We ran r²SCAN on r²SCAN+rVV10 geometries on a Si atom (in C4H12NSi; bonded to 2 H and N, and to O of the surface) of the adsorbed product of the step O-H* + SiH2(NEt2)2 → O-SiH2(NEt2)* + HNEt2 on hydroxylated α-Al<sub>2</sub>O<sub>3</sub> (0001) facet with bridge-bonded OH at a surface concentration of 15.3/nm² (adsorbed at a surface density of 0.73 × 10¹⁴ per cm²) (remark: the product may have lower forms) and found that its ground-state q<sub>Bader</sub>(Si) is 2.92 e, its QTAIM charge of Si in the presence of the core hole, including the hole's charge is 2.56 e and its increase in the adsorbate's Bader electron population with the core hole (an overestimate of the charge transfer) is 0.28. When a pair made of Si at the Hf position and Si at the Hf position in hafnium oxide HfO<sub>2</sub> (Pca2<sub>1</sub>, no. 29) (charge 0, C1 symmetry, local vibrational mode: the 2nd highest of 2 found about its light atoms, mostly of atoms other than the defect's Si and Si) is calculated with r²SCAN (remark: less sure, as it changed much in a smaller cell; may lie within the host's longitudinal optical band), the mode kinetic energy fraction on O at 1.78 Å from the defect's Si is 0.36, the mode kinetic energy fraction on O at 1.86 Å from the defect's Si is 0.28, the mode kinetic energy fraction on O at 1.73 Å from the defect's Si is 0.05 and the mode kinetic energy fraction on O at 1.71 Å from the defect's Si is 0.03. We ran r²SCAN+rVV10 on a C atom (in C5H6F3O2; bonded to 2 C and O) of reacted trifluoroacetylacetone (enol) (turned into C5H6F3O2 (with H from the slab, on Si)) on silicon (100) surface in the 2×1 reconstruction with one hydrogen atom bonded to each dimer atom (adsorbed at a surface density of 0.85 × 10¹⁴ per cm²) (remark: other products may be lower) and found that its length of the shortest carbon–carbon bond is 1.34 Å, its upper end of the C–C bond-length range is 1.49 Å, its carbon–oxygen bond length is 1.35 Å and its height above the topmost non-hydrogen atom of the adsorbate-free surface is 4.0 Å. We ran r²SCAN+rVV10 on r²SCAN geometries on interstitial Mg in amorphous Al<sub>2</sub>O<sub>3</sub> (E<sub>F</sub> at midgap) (remark: not checked against measurements; a learned potential made the glass) and found that its most stable charge state is 2 e.